Calculated properties

| crystal | space group | method | heat of formation [eV per atom] |
|---|---|---|---|
| Cs2SnIBrCl2 | I4mm | r2SCAN+rVV10 | -1.66 |